Calculated properties

[PBEsol] K [Im-3m]: electronic DOS in a window of about ±0.2 eV centered on the Fermi energy = 0.735 states/eV per atom, mean Fermi velocity ⟨vF⟩ = 8.368 10⁵ m/s, Drude plasma energy ħω_p averaged over directions = 4.236 eV, orientation-averaged ρλ product = 21.71 10⁻¹⁶ Ω m² [measured: plasma energy = 3.9 eV]
[PBE] C15 CaIr2 [Fd-3m, No. 227]: electronic DOS in a window of about ±0.2 eV centered on the Fermi energy = 0.979 states/eV per atom
[LDA] Mo3Ti [Cmmm, No. 65]: electronic DOS in a window of about ±0.2 eV centered on the Fermi energy = 0.861 states/eV per atom, mean Fermi velocity ⟨vF⟩ = 4.688 10⁵ m/s
[PBEsol] SiTa2 [I4/mcm, No. 140]: electronic DOS in a window of about ±0.2 eV centered on the Fermi energy = 0.548 states/eV per atom, Drude plasma energy ħω_p averaged over directions = 3.404 eV, intraband plasma energy for polarisation parallel to the basal plane = 3.129 eV, bare c-axis plasma frequency ωp,c = 3.897 eV, orientation-averaged ρλ product = 17.91 10⁻¹⁶ Ω m², basal-plane ρλ = 19.31 10⁻¹⁶ Ω m²
[PW91] tetragonal Pt2Si, (001) in-plane biaxial strain of -3%: electronic DOS in a window of about ±0.2 eV centered on the Fermi energy = 0.242 states/eV per atom, mean Fermi velocity ⟨vF⟩ = 11.70 10⁵ m/s
[SCAN] L12 AuCu3, under 4 GPa: electronic DOS in a window of about ±0.2 eV centered on the Fermi energy = 0.259 states/eV per atom
[LDA (VWN)] P2Ru2Sr [I4/mmm, No. 139]: electronic DOS in a window of about ±0.2 eV centered on the Fermi energy = 0.326 states/eV per atom
[PBEsol] C2SiTa [R-3m, No. 166]: electronic DOS in a window of about ±0.2 eV centered on the Fermi energy = 0.259 states/eV per atom, mean Fermi velocity ⟨vF⟩ = 6.715 10⁵ m/s, arithmetic mean of the Voigt and Reuss shear moduli = 183.7 GPa, aggregate Young's modulus Y (VRH) = 455.7 GPa, C11 = 599.2 GPa, C12 = 171.6 GPa